Simulation summary

| Formula | System | Method | Remark | Segregation energy from a substitutional site in bulk TiSi2 (negative if bound) [eV] |
|---|---|---|---|---|
| Cl substituting for Ti at the (131) twin boundary in C54 TiSi2 | substituting for Ti 0.7 Å from the boundary plane, one solute atom per 0.73 nm², with a the shortest axis and c the longest | r2SCAN meta-GGA | not checked against measurements; the solute relaxes over 1 Å off that site | -1.24 |